{"formula": "Cu(001)–diamond-structured C(001) interface", "xc": "r²SCAN+rVV10", "equilibrium interface separation deq [Å]": 1.76}
{"formula": "Ti(0001) on SnO2(110) (rutile structure)", "xc": "r²SCAN+rVV10", "remark": "the interface didn't stay intact", "equilibrium interface separation deq [Å]": 0.87}
{"formula": "Au(111) on Al2O3(0001) (corundum structure)", "xc": "r²SCAN+rVV10", "equilibrium interface separation deq [Å]": 2.32}
{"formula": "Pt(001)–BeAl2O4(101) interface", "xc": "r²SCAN+rVV10", "equilibrium interface separation deq [Å]": 1.23}
{"formula": "Co(0001) on SiO2(001) (α-cristobalite structure)", "xc": "r²SCAN+rVV10", "equilibrium interface separation deq [Å]": 1.55}
{"formula": "In(101)–RuO2(100) interface", "xc": "r²SCAN+rVV10", "equilibrium interface separation deq [Å]": 0.93}
{"formula": "Au(111)–MgTiO3(10−14) interface", "xc": "r²SCAN+rVV10", "equilibrium interface separation deq [Å]": 2.05}
{"formula": "TiN(001)–NbN(110) interface", "xc": "r²SCAN+rVV10", "equilibrium interface separation deq [Å]": 2.09}
{"formula": "Cr(110)–PbF2(111) interface", "xc": "r²SCAN+rVV10", "equilibrium interface separation deq [Å]": 1.58}
{"formula": "Ag(111)–HfSiO4(101) interface", "xc": "r²SCAN+rVV10", "equilibrium interface separation deq [Å]": 2.45}
{"formula": "Mg(0001)–rutile-structured TiO2(101) interface", "xc": "r²SCAN+rVV10", "equilibrium interface separation deq [Å]": 1.20}
{"formula": "Re(0001)–Ta-terminated TaB2(0001) interface", "xc": "r²SCAN+rVV10", "equilibrium interface separation deq [Å]": 2.25}
{"formula": "Rh(111) on LaPO4(010) (monazite structure)", "xc": "r²SCAN+rVV10", "equilibrium interface separation deq [Å]": 2.10}
{"formula": "Pt(111)–Sb2O3(100) interface", "xc": "r²SCAN+rVV10", "equilibrium interface separation deq [Å]": 2.11}
{"formula": "Cu(001)–BiOCl(001) interface", "xc": "r²SCAN+rVV10", "equilibrium interface separation deq [Å]": 2.45}
{"formula": "Ag(111)–tetragonal zirconia-structured ZrO2(101) interface", "xc": "r²SCAN+rVV10", "equilibrium interface separation deq [Å]": 2.47}